Q: What does DFT-r2SCAN give for TiSiC2 in P63mc?
A: The lattice constant a is 3.228 Å, the lattice constant c is 10.37 Å, the density is 3.549 g/cm³ and the mean distance to the nearest neighbour is 1.916 Å.

Task: estimate the DFT-r2SCAN result for SrIr2B2 (strontium iridium boride) in Fddd (biaxial ε_∥ = +3%, (001) plane).
Answer: longest distance from B to its first shell of neighbours 2.184 Å and strain normal to the (001) plane -3.024 %